First-principles data

[hybrid DFT (HSE06)] rhombohedral Y₂MnSnO₆ [R3, No. 146]: computed E_gap = 3.34 eV
[DFT (r2SCAN)] tetragonal KLiMnSe₂ [I-4m2, No. 119]: nearest-neighbour Li–Se distance = 2.54 Å, nearest-neighbour Mn–Se distance = 2.54 Å, nearest-neighbour K–Se distance = 3.57 Å
[r2SCAN+rVV10] monoclinic C₄H₁₄O₆P₂Sn [P2₁/c, No. 14]: hole mass 2° off the a-axis = 2.7 m₀, mh* (2° from c*) = 16 m₀
[r2SCAN+rVV10] monoclinic Ba₆Rh₂As [C2/m, No. 12]: bulk modulus = 26 GPa
[r2SCAN+rVV10] tetragonal Sr₂CaSnO [P4/mmm, No. 123]: Bader volume averaged over Sr sites = 19.6 Å3, Bader volume averaged over Ca sites = 15.5 Å3, Bader volume averaged over Sn sites = 55.3 Å3, Bader volume averaged over O sites = 16.6 Å3
[DFT (r2SCAN)] orthorhombic BiCd₂O₂(PO₄) [Cmc2₁, No. 36]: avg. Bader charge (Bi) = 1.92 e, avg. Bader charge (Cd) = 1.39 e, avg. Bader charge (P) = 3.84 e, avg. Bader charge (O) = -1.42 e
[r2SCAN+U] trigonal RbBaUBr₆ [P-31c, No. 163]: magnetization M = 0.33 μ_B/atom
[r2SCAN+U] monoclinic Gd₂Cu(SeO₃)₄ [P2₁/c, No. 14]: nearest-neighbour Se–O distance = 1.68 Å, nearest-neighbour Cu–O distance = 1.91 Å, nearest-neighbour Gd–O distance = 2.39 Å